Compound & System & Theory & Remark & Result \\
\hline
glassy InGaZnO$_{4}$ & O atom (bonded to 1 In, 1 Ga and 2 Zn; 3.18 Å from the defect) at an O vacancy (charge +2; the missing O was bonded to 2 In and 2 Ga; nearest metals Ga at 2.2 Å, In at 2.3 Å, Ga at 2.3 Å, In at 2.7 Å and Zn at 3.0 Å) & LAK on r2SCAN geometries & such values missed their lab check; a learned potential made the glass; includes a lasting rearrangement of the glass & ¹⁷O QCC (C_Q) 2.95 MHz \\
amorphous Ga-Zn-O with Ga:Zn = 5:1 & O atom (bonded to 2 Ga and 1 Zn; 3.62 Å from the defect) at interstitial H (charge -1; as a hydroxyl; nearest metals Zn at 2.4 Å, Ga at 2.4 Å, Ga at 2.9 Å, Ga at 3.1 Å and Ga at 3.6 Å) & r2SCAN & such values missed their lab check; a learned potential made the glass; metals trap two of the electrons, and in HSE06 such forms are almost never as stable as charge +1; includes a lasting rearrangement of the glass & ¹⁷O QCC (C_Q) -5.46 MHz; asymmetry parameter η of the electric field gradient tensor 0.69 \\
amorphous mixed oxide of indium, gallium and zinc in the atomic proportions 1:2:1 & O atom (bonded to 1 In, 1 Ga and 2 Zn; 3.76 Å from the defect) at an O vacancy (charge +2; the missing O was bonded to 1 In and 2 Ga; nearest metals In at 1.8 Å, Ga at 2.1 Å, Ga at 2.9 Å, Zn at 3.2 Å and Ga at 3.3 Å) & HSE06 on r2SCAN geometries & such values missed their lab check; a learned potential made the glass & ¹⁷O QCC (C_Q) -3.47 MHz \\
amorphous Ga-Zn oxide (Ga:Zn = 1:2) & O atom (bonded to 2 Ga and 2 Zn; 3.21 Å from the defect) at an O vacancy (charge +2; the missing O was bonded to 2 Ga and 2 Zn; nearest metals Ga at 2.1 Å, Zn at 2.4 Å, Zn at 2.8 Å, Ga at 3.0 Å and Zn at 3.4 Å) & HSE06 on r2SCAN geometries & such values missed their lab check; a learned potential made the glass; includes a lasting rearrangement of the glass & ¹⁷O QCC (C_Q) -4.43 MHz \\
amorphous mixed oxide of indium, gallium and zinc in the atomic proportions 5:1:3 & O atom (bonded to 2 In, 1 Ga and 1 Zn at 1.95 to 2.32 Å), pristine, quenched model 1 & r2SCAN & such values missed their lab check; a learned potential made the glass & ¹⁷O QCC (C_Q) 1.35 MHz; asymmetry parameter η of the electric field gradient tensor 0.61 \\
amorphous In-Ga-O with In:Ga = 1:2 & O atom (bonded to 2 In and 2 Ga at 1.87 to 2.41 Å), pristine, quenched model 2 & r2SCAN with semicore states & such values missed their lab check; a learned potential made the glass & ¹⁷O QCC (C_Q) -2.41 MHz \\
amorphous mixed oxide of indium, gallium and zinc in the atomic proportions 3:1:1 & O atom (bonded to 3 In and 1 Zn at 2.00 to 2.45 Å), pristine, quenched model 1 & r2SCAN & such values missed their lab check; a learned potential made the glass & ¹⁷O QCC (C_Q) 2.38 MHz; asymmetry parameter η of the electric field gradient tensor 0.70 \\
amorphous mixed oxide of indium, gallium and zinc in the atomic proportions 1:3:6 & O atom (bonded to 1 In, 2 Ga and 1 Zn at 1.84 to 2.37 Å), pristine, quenched model 3 & HSE06 on r2SCAN geometries & such values missed their lab check; a learned potential made the glass & ¹⁷O QCC (C_Q) 3.42 MHz \\
amorphous In-Ga-O with In:Ga = 3:1 & O atom (bonded to 3 In at 2.02 to 2.09 Å), pristine, quenched model 1 & LAK on r2SCAN geometries & such values missed their lab check; a learned potential made the glass & ¹⁷O QCC (C_Q) 4.05 MHz \\
amorphous mixed oxide of indium, gallium and zinc in the atomic proportions 5:1:6 & O atom (bonded to 1 In and 3 Zn; 2.96 Å from the defect) at an O vacancy holding one H (charge -1; as H on metal; the missing O was bonded to 2 In and 2 Zn; nearest metals Zn at 1.8 Å, In at 2.0 Å, Zn at 2.3 Å, In at 2.7 Å and In at 3.7 Å) & LAK on r2SCAN geometries & such values missed their lab check; a learned potential made the glass; it may ionize in a larger cell; metals trap two of the electrons, and in HSE06 such forms are almost never as stable as charge +1; the sign means little, as η is near 1 & ¹⁷O QCC (C_Q) -2.18 MHz \\
amorphous In-Zn oxide (In:Zn = 2:1) & O atom (bonded to 1 In and 3 Zn; 2.97 Å from the defect) at an O vacancy holding one H (charge +1; as H on metal; the missing O was bonded to 2 In and 2 Zn; nearest metals In at 2.1 Å, Zn at 2.2 Å, Zn at 2.6 Å, In at 2.6 Å and Zn at 3.3 Å) & LAK on r2SCAN geometries & such values missed their lab check; a learned potential made the glass & ¹⁷O QCC (C_Q) 0.75 MHz \\
amorphous mixed oxide of indium, gallium and zinc in the atomic proportions 3:1:2 & O atom (bonded to 2 In and 2 Zn; 3.37 Å from the defect) (the lower in coupling of 2 such) at an O vacancy holding one H (charge +1; as H on metal; the missing O was bonded to 3 In; nearest metals In at 2.1 Å, In at 2.2 Å, In at 2.6 Å, Zn at 3.3 Å and Zn at 3.5 Å) & HSE06 on r2SCAN geometries & such values missed their lab check; a learned potential made the glass & ¹⁷O QCC (C_Q) -1.90 MHz \\
amorphous mixed oxide of indium, gallium and zinc in the atomic proportions 1:1:2 & O atom (bonded to 1 In and 2 Ga at 1.87 to 2.09 Å), pristine, quenched model 3 & HSE06 on r2SCAN geometries & such values missed their lab check; a learned potential made the glass & ¹⁷O QCC (C_Q) 3.96 MHz \\
amorphous mixed oxide of indium, gallium and zinc in the atomic proportions 2:1:1 & O atom (bonded to 1 In, 1 Ga and 2 Zn at 1.92 to 2.11 Å), pristine, quenched model 1 & HSE06 on r2SCAN geometries & such values missed their lab check; a learned potential made the glass & ¹⁷O QCC (C_Q) 3.04 MHz \\
amorphous In-Ga-Zn oxide (In:Ga:Zn = 2:2:1) & O atom (bonded to 2 In and 1 Ga; 3.82 Å from the defect) at interstitial H (charge -1; as a hydroxyl; nearest metals Ga at 2.3 Å, Ga at 2.8 Å, In at 2.9 Å, Zn at 2.9 Å and In at 3.3 Å) & LAK on r2SCAN geometries & such values missed their lab check; a learned potential made the glass; metals trap two of the electrons, and in HSE06 such forms are almost never as stable as charge +1; includes a lasting rearrangement of the glass & ¹⁷O QCC (C_Q) 5.12 MHz \\
amorphous mixed oxide of indium, gallium and zinc in the atomic proportions 2:3:1 & O atom (bonded to 1 In and 2 Ga at 1.91 to 2.13 Å), pristine, quenched model 1 & r2SCAN & such values missed their lab check; a learned potential made the glass & ¹⁷O QCC (C_Q) 5.42 MHz; asymmetry parameter η of the electric field gradient tensor 0.73 \\
amorphous mixed oxide of indium, gallium and zinc in the atomic proportions 1:1:4 & O atom (bonded to 4 Zn at 1.93 to 2.03 Å), pristine, quenched model 2 & HSE06 on r2SCAN geometries & such values missed their lab check; a learned potential made the glass & ¹⁷O QCC (C_Q) 2.45 MHz \\
amorphous mixed oxide of indium, gallium and zinc in the atomic proportions 10:1:1 & O atom (bonded to 2 In and 1 Zn at 1.99 to 2.05 Å), pristine, quenched model 2 & LAK on r2SCAN geometries & such values missed their lab check; a learned potential made the glass & ¹⁷O QCC (C_Q) 4.24 MHz \\
glassy Ga$_{2}$O$_{3}$ & O atom (bonded to 3 Ga; 3.45 Å from the defect) at interstitial H (charge +1; as a hydroxyl; nearest metals Ga at 2.4 Å, Ga at 2.5 Å, Ga at 2.6 Å, Ga at 2.6 Å and Ga at 2.7 Å) & LAK on r2SCAN geometries & such values missed their lab check; a learned potential made the glass & ¹⁷O QCC (C_Q) 6.37 MHz \\
amorphous mixed oxide of indium, gallium and zinc in the atomic proportions 2:1:3 & O atom (bonded to 1 In, 1 Ga and 1 Zn at 1.85 to 2.21 Å), pristine, quenched model 1 & LAK on r2SCAN geometries & such values missed their lab check; a learned potential made the glass & ¹⁷O QCC (C_Q) 4.09 MHz \\